D022 Al3Ti by RPBE -> energy of formation -0.39 eV/atom; vs lab value: formation enthalpy -142.26 kJ/mol (298 K)